Within r2SCAN, tetragonal Ag2 Ba1 Bi2 (P4/nmm, No. 129) is found to have a mean atomic volume of 29 Å^3/atom.
Within MACE-MPA-0 (machine-learned potential), orthorhombic Ca2 Ni1 (Cmcm, No. 63) is found to have a mean atomic volume of 29 Å^3/atom.
Within HSE06, tetragonal Mo1 O6 Sc2 (I-42m, No. 121) is found to have a mean atomic volume of 12 Å^3/atom.
Within PET-OMat-S (machine-learned potential), rhombohedral Cr1 Rb1 Se2 (R3m, No. 160) is found to have a mean atomic volume of 25 Å^3/atom.
Zr2TiPt2Ni (P21/m) was studied in r2SCAN, where its mean atomic volume equals 17 Å^3/atom.
Within r2SCAN, rhombohedral Fr1 Lu1 S2 (R-3m, No. 166) is found to have a mean atomic volume of 29 Å^3/atom.
Within r2SCAN, CrPd2Au6 (C2/m) (remark: not the ground state) is found to have a mean atomic volume of 17 Å^3/atom.
rhombohedral Ca1 O8 P2 Sr2 (R-3m, No. 166) was studied in LDA, where its mean atomic volume equals 12 Å^3/atom.